With DFT (PBEsol), we obtain for the (001) surface of rock-salt PbS [Fm-3m] (8.8 Å film) an ionization potential of 4.4 eV. Measurements on PbS (Fm-3m) find an ionisation energy of 5 eV (photoemission threshold). With DFT-LDA, we obtain for a (110) slab of FeRu [P4/mmm] (t_film = 7.3 Å) (remark: doubtful) an electronic density of states near the Fermi level (within about 0.2 eV) of 1.554 states/eV per atom. Calculations on a (100) slab of In3P2Sb [I-4m2] (t_film = 6.5 Å) with DFT (PBEsol) yield a mean NN distance of 2.589 Å, a geometric slab thickness excluding atomic radii of 5.167 Å and a closest atom–atom distance of 2.538 Å. With PBE+D3(BJ), we obtain for a neutral tellurium interstitial in Sb2SeTe2 [R3m] (35-site supercell, all Δμ = 0 relative to the elemental phases) (remark: doubtful) a defect formation enthalpy ΔH_f of 2.1 eV. Calculations on the (100) surface of CaMnSi [P4/nmm] (9.7 Å film) with DFT-LDA yield a work function φ of 3.6 eV. With DFT (r2SCAN), we obtain for a chlorine-on-nitrogen substitution (site 2 of 4) in W6MoN7 [P-6m2] (x_Cl = 4.76%) a unit-cell parameter a of 2.870 Å, a lattice parameter c of 20.56 Å, an average bond length at the dopant site (6 nearest neighbors) of 2.493 Å and a relative variation of the volume per atom of 2.964 %. Calculations on an ultrathin sheet of MgZnCl4 [P2/m] (1 monolayer) with PBEsol+D3(BJ) yield an electron effective mass m* of 1.97 m_0. Calculations on the (010) surface of GaAl4Sb5 [Imm2] (10.9 Å film) with AM05 (remark: doubtful: it includes the strain energy of another functional's geometry) yield a surface energy σ of 0.6 J/m^2.